Computed values

RbSc3Hf2N6 (P-3m1) | r2SCAN | share of the equilibrium shape on its main form of face: 53 % | elongation of the equilibrium shape: 1 | sphericity of the equilibrium shape: 0.74
WMoO6 (P-6) | r2SCAN+U | share of the equilibrium shape on its main form of face: 78 % | flatness of the equilibrium shape: 1
K2In3Sn2B4N4 (P-6m2) | r2SCAN | share of the equilibrium shape on its main form of face: 93 % | elongation of the equilibrium shape: 1
HgCd4O5 (I4/m) | r2SCAN (remark: 99% if the elements aren't told apart) | share of the equilibrium shape on its main form of face: 67 %
Cs2CuTaSe4 (P1) | r2SCAN+rVV10 | share of the equilibrium shape on its main form of face: 27 %
Ca3C16IBr (R3m) | r2SCAN+rVV10 | share of the equilibrium shape on its main form of face: 82 % | elongation of the equilibrium shape: 1
AgAl4O7 (C2/m), face: (6 0 -1) | r2SCAN | share of the equilibrium shape on its main form of face: 67 % | flatness of the equilibrium shape: 3.38 | share of the equilibrium shape on {60−1}: 0.00 %
CsK2In2AlSe6 (C2) | r2SCAN+rVV10 | share of the equilibrium shape on its main form of face: 58 % | mean surface energy of the equilibrium shape: 0.28 J/m²